Simulation summary

Pt8Cu3AgGa4 (space group Immm) by LDA (VWN) → calculated band gap 0.00 eV
C14H18Ag2Cl4P2 (space group C2/m) by HISS → calculated band gap 1.04 eV
PtRhNi (space group P3m1) by AM05 → calculated band gap 0.00 eV
SnSi2 (space group P6422) by GGA-PBEsol → calculated band gap 0.00 eV
AsPdRh (space group P4/nmm), [100] axis strained uniaxially by -0.8% by HSE → calculated band gap 0.00 eV
LaGaBi2 (space group P6/mmm) by GGA-PBEsol → calculated band gap 0.00 eV
B3Ga2N5 (space group Cm), +0.75% (010) biaxial strain by GGA-PBEsol → calculated band gap 2.75 eV
Fe4LiP4U (space group Cmmm) by HSE → calculated band gap 0.00 eV
Ge2NbTa2 (space group P4/mbm) by rev-vdW-DF2 → calculated band gap 0.00 eV
AuNb3 (space group Pm-3n), -3.6% (001) biaxial strain by WC → calculated band gap 0.00 eV [observed: unstrained AuNb3 (A15, Pm-3n): band gap = 0 eV (a metal, no gap)]
C6FeN6Si2 (space group P-3m1) by r2SCAN+rVV10 → calculated band gap 3.21 eV
Ba2BiLuO6 (space group P4/mmm), P4/mmm ordering, 67% unlike pairs by HSE → calculated band gap 1.67 eV